Calculated properties

We ran r2SCAN+rVV10 on SiH4 adsorbed on bare Ru(10-10) (coverage 1.09 per nm², reacted: split into SiH (on Ru) and 3 × H (on Ru), 3 Si-H bonds opened) and found that its shortest bond from adsorbate Si to surface Ru is 2.42 Å and its shortest bond from adsorbate H to surface Ru is 1.83 Å.